Calculated properties

SCAN+rVV10 run on titanium aluminum nitride Ti3AlN (space group No. 221), (111) in-plane biaxial strain of +1.5% finished: strain energy per atom = 5.302 meV atom⁻¹, mean biaxial stress (tension positive) = 3.543 GPa
MACE-MPA-0 (machine-learned potential) run on Fe2Pt3Pd7 intermetallic (space group No. 12), [010]–[100] shear strain: +3.6% finished: strain energy per atom = 5.120 meV atom⁻¹, shear component of the stress tensor = 3.021 GPa